We ran DFT-PBEsol on CaMg2PAs in P3m1 and found that its Debye temperature ΘD from the average sound velocity is 435.8 K.
We ran BEEF-vdW on orthorhombic barium strontium oxide (Ba2SrO3) in Immm and found that its Debye temperature ΘD from the average sound velocity is 324.5 K.
When orthorhombic Al5As3Sb2 in Imm2 is calculated with PET-MAD-S 1.6 (machine-learned potential), the Debye temperature ΘD from the average sound velocity is 333.4 K.
We ran DFT-PBEsol on HfTaMo2 in P4/mmm and found that its Debye temperature ΘD from the average sound velocity is 243.8 K.
We ran DFT-PBEsol on orthorhombic BaSrNi2Ru2Ge4 in C222 and found that its Debye temperature ΘD from the average sound velocity is 312.8 K.
We ran DFT-PBEsol on tetragonal cesium sodium cadmium selenide (CsNaCdSe2) in I-4m2 and found that its Debye temperature ΘD from the average sound velocity is 169.9 K.
When tetragonal intermetallic W2IrRh in P4/mmm is calculated with DFT-PBEsol, the Debye temperature ΘD from the average sound velocity is 428.4 K.
When BaCa4O5 in C2/m is calculated with DFT-PBEsol, the Debye temperature ΘD from the average sound velocity is 509.9 K.
We ran MACE-MPA-0 (machine-learned potential) on Pt4AgTi3Cu2 in Pmmm and found that its Debye temperature ΘD from the average sound velocity is 263.5 K.
When orthorhombic intermetallic La2Au3Ga in Pmm2 is calculated with DFT-PBEsol, the Debye temperature ΘD from the average sound velocity is 185.5 K.
When tetragonal intermetallic ZrHfZn in I4mm is calculated with N12, the Debye temperature ΘD from the average sound velocity is 270.5 K.
When Ag3TaS3Te in R3m is calculated with DFT-PBEsol, the Debye temperature ΘD from the average sound velocity is 173.0 K.
When tetragonal intermetallic HfTiMoNi in P4mm is calculated with DFT-PBEsol, the Debye temperature ΘD from the average sound velocity is 313.6 K.
When tetragonal In2BP3 in I-4m2 is calculated with DFT-PBEsol, the Debye temperature ΘD from the average sound velocity is 362.1 K and the hole eff. mass (directional harmonic avg.) is 0.165 m_e.
When tetragonal MgCdSi2As4 in I-4 is calculated with DFT-PBEsol, the Debye temperature ΘD from the average sound velocity is 303.1 K.
When Co2MnIn in Fm-3m is calculated with DFT-PBEsol, the Debye temperature ΘD from the average sound velocity is 393.6 K.
When tetragonal palladium platinum silicide (Pd3PtSi2) in I-42d is calculated with MACE-MPA-0 (machine-learned potential), the Debye temperature ΘD from the average sound velocity is 288.2 K.
We ran PET-OMat-S (machine-learned potential) on monoclinic intermetallic Hf2Nb7 in C2/m and found that its Debye temperature ΘD from the average sound velocity is 203.7 K.
We ran DFT-PBEsol on monoclinic scandium indium aluminum nitride (Sc2InAlN4) in Pm and found that its Debye temperature ΘD from the average sound velocity is 479.1 K.
When trigonal Si3GeSn2 in P3m1 is calculated with DFT (LDA), the Debye temperature ΘD from the average sound velocity is 366.2 K.
When CaHOAt in C2/m is calculated with DFT-PBEsol, the Debye temperature ΘD from the average sound velocity is 164.4 K.
We ran DFT-PBEsol on hexagonal Ca3BAsO3 in P63/mmc and found that its Debye temperature ΘD from the average sound velocity is 491.5 K.
We ran DFT-PBEsol on cubic intermetallic TiTaNb2 in F-43m and found that its Debye temperature ΘD from the average sound velocity is 242.7 K.
When rhombohedral barium strontium fluoride (BaSrF2) in R-3m is calculated with DFT-PBEsol, the Debye temperature ΘD from the average sound velocity is 222.9 K.
We ran DFT-PBEsol on orthorhombic intermetallic YCoGa2 in Cmcm and found that its Debye temperature ΘD from the average sound velocity is 305.6 K.
We ran DFT-PBEsol on monoclinic Ca4PBr5 in C2/m and found that its Debye temperature ΘD from the average sound velocity is 215.1 K.
When orthorhombic Rh2GeSb in Pmc21 is calculated with DFT-PBEsol, the Debye temperature ΘD from the average sound velocity is 357.5 K.
When rhombohedral Y2AsTe in R-3m is calculated with DFT-PBEsol, the Debye temperature ΘD from the average sound velocity is 304.6 K.
When rhombohedral ZrSi5C6 in R3 is calculated with DFT-PBEsol, the Debye temperature ΘD from the average sound velocity is 854.2 K.
We ran DFT-PBEsol on monoclinic lithium silver lanthanum oxide (LiAg2La3O6) in C2/m and found that its Debye temperature ΘD from the average sound velocity is 264.5 K.
When tetragonal potassium gold iodide (K3AuI2) in I4/mmm is calculated with HISS+SOC, the Debye temperature ΘD from the average sound velocity is 119.8 K.
We ran DFT-PBEsol on tetragonal beryllium zinc cadmium telluride (BeZn2CdTe4) in P-42m and found that its Debye temperature ΘD from the average sound velocity is 220.9 K.